Simulation summary

r²SCAN on HSE06 geometries predicts that the complex formed by carbon-site phosphorus and silicon-site vanadium in 4H-silicon carbide (#186) (4H polytype, charge +1, spin 1/2, on the quasi-cubic site of C and the quasi-cubic site of Si, about Cs symmetry, nucleus: Si with 4 C at 1.86 to 1.93 Å, 2.69 Å from the atom with the most spin, mean of 2 alike) (remark: the isotropic part lacks core polarization) has a Si-29 contact hyperfine constant of -28.9 MHz and a ²⁹Si dipolar hyperfine coupling T (A∥ = a_iso + 2T) of -1.30 MHz. r²SCAN on HSE06 geometries gives the complex formed by a gallium substitutional and a selenium substitutional (Ga_Si–Se_Si) in diamond cubic silicon (charge 0, spin 1/2, about C3v symmetry, nucleus: Si with 4 Si at 2.36 Å, 4.49 Å from the atom with the most spin, mean of 3 alike) (remark: probably depends on the cell's size; the isotropic part lacks core polarization) a Si-29 contact hyperfine constant of -10.5 MHz and a ²⁹Si dipolar hyperfine coupling T (A∥ = a_iso + 2T) of 0.09 MHz.